Simulation summary

| compound | system | functional | remark | association energy (N_O••• + Sr_Hf× ⇌ (N_O–Sr_Hf)•••, energy released on pairing) [eV] |
|---|---|---|---|---|
| monoclinic HfO2 | Sr substituting for Hf complexed with N substituting for O | PBE0 | the host may rearrange around N_O(+3); the host may rearrange around Sr_Hf(0) | 2.84 |